DFT results

When As-site Ga (Ga_As) in Ti₄As₃ [I4̄3d] (sublattice concentration 1/12) is calculated with DFT-PBEsol, the substitution energy is 0.99 eV. When P substituting for Si (site 1 of 4) in TiSi4TaC6 [P3m1] (1 in 16) is calculated with DFT-PBEsol, the substitution energy is 0.58 eV. When Se-site Te (Te_Se) (next to 3 Pt) in HfPtS₂Se₂ [P3m1] (sublattice concentration 1/8) is calculated with rVV10, the substitution energy is 0.24 eV. We ran r²SCAN+rVV10 on Ge substituting for P in GaAl5PAs5 [Pmm2] (1 in 4) and found that its substitution energy is 2.11 eV. When Ta-site Zr (Zr_Ta) (6-fold site) in Ta₃C₂ [R3̄m] (sublattice concentration 1/21) is calculated with r²SCAN+D3(BJ)-ATM, the substitution energy is -0.64 eV. We ran N12 on Sb substituting for Si in PtGaSi [F-43m] (1 in 8) and found that its substitution energy is 0.35 eV. When Sc-site Ag (Ag_Sc) (15-fold site) in Sc₅Ge₃ [P6₃/mcm] (sublattice concentration 1/20) is calculated with DFT-PBEsol, the substitution energy is 1.77 eV. We ran DFT-PBEsol on W-site Zr (Zr_W) (15-fold site) in pentatungsten trisilicide [C2/c] (sublattice concentration 1/20) and found that its substitution energy is -1.18 eV. When Ge-site Nb (Nb_Ge) in chalcopyrite zinc germanium phosphide (sublattice concentration 1/8) is calculated with DFT-r2SCAN, the substitution energy is 0.47 eV. We ran DFT-PBEsol on Sn substituting for Au in purple plague (AuAl2) [Fm-3m] (1 in 16) (remark: doubtful) and found that its substitution energy is 1.60 eV. When Al-site B (B_Al) in rhombohedral lanthanum aluminate (sublattice concentration 1/8) is calculated with DFT-PBEsol, the substitution energy is 3.89 eV. We ran DFT-HSE06 on Sb-site Sn (Sn_Sb) in Ga₅PAs₃Sb [Cm] (sublattice concentration 1/5) (remark: doubtful: it includes the strain energy of another functional's geometry) and found that its substitution energy is 1.19 eV. When Se-site S (S_Se) (site 2 of 4) in TaPt₃Se₈ [P3̄m1] (sublattice concentration 1/24) is calculated with DFT-r2SCAN (remark: doubtful: it includes the strain energy of another functional's geometry), the substitution energy is -0.03 eV. We ran SevenNet-l3i5 (machine-learned potential) on Mg-site Pb (Pb_Mg) in MgFe₂ [Fd3̄m] (sublattice concentration 1/8) and found that its substitution energy is 0.72 eV. When Pb substituting for Ag in Ag2HgSnS2Te2 [Fmm2] (1 in 8) is calculated with DFT-PBEsol, the substitution energy is 0.26 eV. We ran LAK on Al-site Ga (Ga_Al) (5-fold site) in LaAl₃Si [I4mm] (sublattice concentration 1/15) (remark: doubtful: it includes the strain energy of another functional's geometry) and found that its substitution energy is -0.32 eV.